When BiAc2N [P4/nmm] is calculated with r2SCAN+rVV10, the average Ac Bader charge is 1.83 e, the average Bi Bader charge is -1.75 e and the average N Bader charge is -1.91 e.

When Sn2NbSc3C2 [P3m1] is calculated with r²SCAN, the ⟨V_Bader⟩(Sc) is 10.8 Å^3, the ⟨V_Bader⟩(Nb) is 14.5 Å^3, the ⟨V_Bader⟩(Sn) is 30.1 Å^3 and the ⟨V_Bader⟩(C) is 16.1 Å^3.